Q: What does r²SCAN+U give for CrPaP2O8 [C2/m]?
A: The magnitude of the Cr spin magnetic moment with spin-orbit coupling is 3.17 μB, the magnitude of the Pa spin magnetic moment with spin-orbit coupling is 0.75 μB and the total spin magnetic moment with spin-orbit coupling is 4.92 μB per formula unit.

Q: What does r2SCAN give for rubidium scandium neptunium oxide (Rb3ScNp2O9) [P-3m1]?
A: The magnitude of the Np spin magnetic moment with spin-orbit coupling is 0.96 μB.